Simulation summary

compound  symmetry  method  CIE 1976 lightness  a* (CIELAB colour)  colour coordinate b*  C*ab
NbW2Cr  F-43m  r2SCAN  79  0.00  -3  3